Calculated properties

According to r2SCAN+rVV10, K(H2S)(SH) (space group Cmc2_1, No. 36) has a K-site Vzz of 1.23 ×10²¹ V/m², a (Vxx − Vyy)/Vzz at the K site of 0.68, a K quadrupolar coupling constant CQ (absolute value) of 1.80 MHz and a maximum potassium nuclear quadrupole resonance (NQR) frequency of 0.965 MHz.
At the r2SCAN+rVV10 level, InIBr2 (space group P-1, No. 2) shows an In-site Vzz of 0.83 ×10²¹ V/m², a (Vxx − Vyy)/Vzz at the In site of 0.48, an In quadrupolar coupling constant CQ (absolute value) of 15.5 MHz, a maximum indium nuclear quadrupole resonance (NQR) frequency of 2.53 MHz, an I-site Vzz of -46.0 ×10²¹ V/m² and a (Vxx − Vyy)/Vzz at the I site of 0.36.
At the DFT-r2SCAN level, Sr2Pt4AuSn3 (space group P-4m2, No. 115) shows a Sr-site Vzz of 1.31 ×10²¹ V/m², a (Vxx − Vyy)/Vzz at the Sr site of 0.24, a Sr quadrupolar coupling constant CQ (absolute value) of 9.66 MHz and a maximum strontium nuclear quadrupole resonance (NQR) frequency of 1.60 MHz.
According to DFT-r2SCAN, KGdO2 (space group R-3m) has a K-site Vzz of -3.52 ×10²¹ V/m², a (Vxx − Vyy)/Vzz at the K site of 0.00, a K quadrupolar coupling constant CQ (absolute value) of 5.13 MHz, a maximum potassium nuclear quadrupole resonance (NQR) frequency of 2.57 MHz, a Gd-site Vzz of 17.7 ×10²¹ V/m² and a (Vxx − Vyy)/Vzz at the Gd site of 0.00.
At the DFT-r2SCAN level, PbGe(BO3)2 (space group R-3, No. 148) shows a Pb-site Vzz of -13.0 ×10²¹ V/m², a (Vxx − Vyy)/Vzz at the Pb site of 0.00, a Ge-site Vzz of 1.07 ×10²¹ V/m², a (Vxx − Vyy)/Vzz at the Ge site of 0.00, a Ge quadrupolar coupling constant CQ (absolute value) of 5.08 MHz and a maximum germanium nuclear quadrupole resonance (NQR) frequency of 0.846 MHz.
According to DFT-r2SCAN, CsMoHP2O9 (space group P2_1/c, No. 14) has a Cs-site Vzz of 4.61 ×10²¹ V/m², a (Vxx − Vyy)/Vzz at the Cs site of 0.75, a Cs quadrupolar coupling constant CQ (absolute value) of 0.382 MHz, a maximum cesium nuclear quadrupole resonance (NQR) frequency of 0.077 MHz, a Mo-site Vzz of -8.29 ×10²¹ V/m² and a (Vxx − Vyy)/Vzz at the Mo site of 0.93.
According to DFT-r2SCAN, Ti2NbCu (space group P4/mmm) has a Ti-site Vzz of 2.52 ×10²¹ V/m², a (Vxx − Vyy)/Vzz at the Ti site of 0.00, a Ti quadrupolar coupling constant CQ (absolute value) of 15.0 MHz, a maximum titanium nuclear quadrupole resonance (NQR) frequency of 3.22 MHz, a Nb-site Vzz of 6.04 ×10²¹ V/m² and a (Vxx − Vyy)/Vzz at the Nb site of 0.00.
According to DFT-r2SCAN, Fe2Rh5Ge (space group Pbam, No. 55) has a Fe-site Vzz of -2.63 ×10²¹ V/m², a (Vxx − Vyy)/Vzz at the Fe site of 0.55, a Ge-site Vzz of 5.24 ×10²¹ V/m², a (Vxx − Vyy)/Vzz at the Ge site of 0.09, a Ge quadrupolar coupling constant CQ (absolute value) of 24.8 MHz and a maximum germanium nuclear quadrupole resonance (NQR) frequency of 4.13 MHz.
At the r2SCAN+rVV10 level, Rb5HCl4 (space group Immm, No. 71) shows a H-site Vzz of -0.026 ×10²¹ V/m², a (Vxx − Vyy)/Vzz at the H site of 0.78, a H quadrupolar coupling constant CQ (absolute value) of 0.0018 MHz and a maximum hydrogen nuclear quadrupole resonance (NQR) frequency of 0.0017 MHz.
At the DFT-r2SCAN level, Ca3Pt8Cu (space group R3m, No. 160) shows a Cu-site Vzz of -1.09 ×10²¹ V/m², a (Vxx − Vyy)/Vzz at the Cu site of 0.00, a Cu quadrupolar coupling constant CQ (absolute value) of 5.82 MHz and a maximum copper nuclear quadrupole resonance (NQR) frequency of 2.91 MHz.
According to r2SCAN+rVV10, C15H12N4O (space group P-1, No. 2) has an O-site Vzz of 16.6 ×10²¹ V/m², a (Vxx − Vyy)/Vzz at the O site of 0.55, an O quadrupolar coupling constant CQ (absolute value) of 10.3 MHz and a maximum oxygen nuclear quadrupole resonance (NQR) frequency of 2.93 MHz.
According to DFT-r2SCAN, Ta2SiH (space group I4/mcm, No. 140) has a Ta-site Vzz of -9.94 ×10²¹ V/m², a (Vxx − Vyy)/Vzz at the Ta site of 0.99, a Ta quadrupolar coupling constant CQ (absolute value) of 762 MHz, a maximum tantalum nuclear quadrupole resonance (NQR) frequency of 146 MHz, a Si-site Vzz of 3.83 ×10²¹ V/m² and a (Vxx − Vyy)/Vzz at the Si site of 0.00.
At the r2SCAN+rVV10 level, C2H8CaO6P2 (space group C2/c, No. 15) shows a P-site Vzz of 4.43 ×10²¹ V/m² and a (Vxx − Vyy)/Vzz at the P site of 0.40.
At the DFT-r2SCAN level, ordered Ba0.75Sr0.25Zn (space group P4/mmm, No. 123) shows a Sr-site Vzz of 2.07 ×10²¹ V/m², a (Vxx − Vyy)/Vzz at the Sr site of 0.00, a Sr quadrupolar coupling constant CQ (absolute value) of 15.3 MHz and a maximum strontium nuclear quadrupole resonance (NQR) frequency of 2.54 MHz.
At the DFT-r2SCAN level, Ba2InSn3 (space group Fmmm, No. 69) shows an In-site Vzz of -3.15 ×10²¹ V/m², a (Vxx − Vyy)/Vzz at the In site of 0.25, an In quadrupolar coupling constant CQ (absolute value) of 58.8 MHz and a maximum indium nuclear quadrupole resonance (NQR) frequency of 9.76 MHz.
According to DFT-r2SCAN, Pr4NS3Cl3 (space group P63mc) has a N-site Vzz of 1.32 ×10²¹ V/m², a (Vxx − Vyy)/Vzz at the N site of 0.00, a N quadrupolar coupling constant CQ (absolute value) of 0.651 MHz, a maximum nitrogen nuclear quadrupole resonance (NQR) frequency of 0.488 MHz, a S-site Vzz of -1.59 ×10²¹ V/m² and a (Vxx − Vyy)/Vzz at the S site of 0.93.
According to r2SCAN+rVV10, Na3Mn2CrTe6 (space group C2/m, No. 12) has a Mn-site Vzz of 0.28 ×10²¹ V/m², a (Vxx − Vyy)/Vzz at the Mn site of 0.02, a Mn quadrupolar coupling constant CQ (absolute value) of 2.23 MHz, a maximum manganese nuclear quadrupole resonance (NQR) frequency of 0.670 MHz, a Cr-site Vzz of 0.46 ×10²¹ V/m² and a (Vxx − Vyy)/Vzz at the Cr site of 0.01.
At the r2SCAN+rVV10 level, Ag2In2GeSe6 (space group Cc) shows a Ge-site Vzz of -1.08 ×10²¹ V/m², a (Vxx − Vyy)/Vzz at the Ge site of 0.85, a Ge quadrupolar coupling constant CQ (absolute value) of 5.13 MHz and a maximum germanium nuclear quadrupole resonance (NQR) frequency of 0.802 MHz.
According to DFT-r2SCAN, NaPb2IO6 (space group Fm-3m, No. 225) has a Na-site Vzz of 0.00 ×10²¹ V/m², a Pb-site Vzz of 0.00 ×10²¹ V/m², an I-site Vzz of 0.00 ×10²¹ V/m², an O-site Vzz of 11.8 ×10²¹ V/m², a (Vxx − Vyy)/Vzz at the O site of 0.00 and an O quadrupolar coupling constant CQ (absolute value) of 7.28 MHz.
According to DFT-r2SCAN, Y2Mn2Cu15 (space group R-3m) has an Y-site Vzz of 0.90 ×10²¹ V/m², a (Vxx − Vyy)/Vzz at the Y site of 0.00, a Mn-site Vzz of 3.79 ×10²¹ V/m², a (Vxx − Vyy)/Vzz at the Mn site of 0.00, a Mn quadrupolar coupling constant CQ (absolute value) of 30.3 MHz and a maximum manganese nuclear quadrupole resonance (NQR) frequency of 9.08 MHz.
According to DFT-r2SCAN, Y6Sc2Al (space group P4_2/mnm, No. 136) has a Sc-site Vzz of 1.49 ×10²¹ V/m², a (Vxx − Vyy)/Vzz at the Sc site of 0.77, a Sc quadrupolar coupling constant CQ (absolute value) of 7.93 MHz, a maximum scandium nuclear quadrupole resonance (NQR) frequency of 1.59 MHz, an Al-site Vzz of -0.27 ×10²¹ V/m² and a (Vxx − Vyy)/Vzz at the Al site of 0.62.
According to DFT-r2SCAN, Ba2Zn6In (space group P-3m1, No. 164) has a Ba-site Vzz of -2.36 ×10²¹ V/m², a (Vxx − Vyy)/Vzz at the Ba site of 0.00, a Ba quadrupolar coupling constant CQ (absolute value) of 13.5 MHz, a maximum barium nuclear quadrupole resonance (NQR) frequency of 6.73 MHz, a Zn-site Vzz of -2.03 ×10²¹ V/m² and a (Vxx − Vyy)/Vzz at the Zn site of 0.09.
According to DFT-r2SCAN, ScVO2(SeO3)2 (space group P2_1/c, No. 14) has a Sc-site Vzz of -2.17 ×10²¹ V/m², a (Vxx − Vyy)/Vzz at the Sc site of 0.47, a Sc quadrupolar coupling constant CQ (absolute value) of 11.5 MHz, a maximum scandium nuclear quadrupole resonance (NQR) frequency of 2.41 MHz, a V-site Vzz of 4.27 ×10²¹ V/m² and a (Vxx − Vyy)/Vzz at the V site of 0.19.
According to r2SCAN+U, KCo(SO4)2 (space group P-1, No. 2) has a K-site Vzz of 1.90 ×10²¹ V/m², a (Vxx − Vyy)/Vzz at the K site of 0.08, a K quadrupolar coupling constant CQ (absolute value) of 2.78 MHz, a maximum potassium nuclear quadrupole resonance (NQR) frequency of 1.39 MHz, a Co-site Vzz of 18.1 ×10²¹ V/m² and a (Vxx − Vyy)/Vzz at the Co site of 0.17.